TPSS predicts that In4NAs3 (Pmm2, No. 25) ((010) in-plane biaxial strain of +2%) (remark: doubtful: the average over energy may be far from the value at the Fermi level itself, and can even change the other way) has a N(E) within ~0.2 eV of EF of 0.047 states/eV per atom.